Calculated properties

Zr2BC (#63)
functional: r²SCAN
density: 6.31 g/cm³
energy above competing phases: 66 meV/atom
cohesive energy: 7.18 eV/atom
states at Fermi level: 0.33 per eV per atom

Ca4RhIn (#2)
functional: r²SCAN
density: 3.52 g/cm³
energy above competing phases: -4 meV/atom
cohesive energy: 3.12 eV/atom
states at Fermi level: 0.41 per eV per atom

MgZn4Se5 (P3m1)
functional: r2SCAN+rVV10
density: 4.88 g/cm³
energy above competing phases: 18 meV/atom
cohesive energy: 3.14 eV/atom

Sc3SiTe2 (C2/m)
functional: r²SCAN
density: 4.84 g/cm³
energy above competing phases: 3 meV/atom
cohesive energy: 4.75 eV/atom
states at Fermi level: 0.43 per eV per atom

TiZnGa2 (#123)
functional: r²SCAN
density: 7.07 g/cm³
energy above competing phases: -8 meV/atom
cohesive energy: 3.37 eV/atom
states at Fermi level: 0.26 per eV per atom

Tb2GeSi (#38)
functional: r²SCAN
density: 7.78 g/cm³
energy above competing phases: 8 meV/atom
states at Fermi level: 0.46 per eV per atom

LaPd2GeSb (P4/nmm)
functional: r2SCAN+rVV10
density: 8.71 g/cm³
energy above competing phases: -34 meV/atom
cohesive energy: 4.96 eV/atom
states at Fermi level: 0.38 per eV per atom

Mg2HgSe3 (#9)
functional: r²SCAN
density: 4.93 g/cm³
energy above competing phases: 14 meV/atom
cohesive energy: 2.97 eV/atom